DFT results

DFT (r2SCAN) run on amorphous InGaZnO4 (cooled at 3 K/ps), O atom (bonded to 1 In, 1 Ga and 1 Zn; 2.84 Å from the defect) at interstitial H (charge -1; as H on metal; nearest metals Zn at 1.7 Å, Zn at 1.9 Å, In at 2.2 Å, Ga at 2.7 Å and Ga at 3.1 Å) (remark: such values missed their lab check; a learned potential made the glass; usually not the lowest form at this charge; includes a lasting rearrangement of the glass) finished: oxygen-17 quadrupolar coupling C_Q = 4.70 MHz, asymmetry η_Q of the quadrupole coupling tensor = 0.23